DFT results

β-FeSO4 by DFT-HSE06 → sizes of the largest moments within atomic spheres (Fe) 3.45 μB [experiment: FeSO4 (orthorhombic, Cmcm): ordered moment = 4.1 μB (for Fe, 4.2 K)]